Calculated properties

Q: What does LAK on r²SCAN geometries give for an O atom (bonded to 1 In, 1 Ga and 2 Zn; 3.91 Å from the defect) at interstitial H (charge -1; as a hydroxyl; nearest metals Ga at 2.2 Å, Zn at 2.3 Å, Ga at 2.7 Å, Ga at 2.7 Å and In at 3.0 Å) in am-InGaZnO₄ (remark: such values missed their lab check; a learned potential made the glass; metals trap two of the electrons, and in HSE06 such forms are almost never as stable as charge +1)?
A: The quadrupole coupling C_Q of ¹⁷O is -2.33 MHz.

Task: estimate the r²SCAN with semicore states result for an O atom (bonded to 1 In, 2 Ga and 1 Zn at 1.85 to 2.24 Å) (the higher in coupling of 2 such) in In-Ga-Zn oxide (amorphous, 1:2:1 metal atomic ratio) (defect-free, melt-quenched sample 1) (remark: such values missed their lab check; a learned potential made the glass; the sign means little, as η is near 1).
Answer: quadrupole coupling C_Q of ¹⁷O 2.85 MHz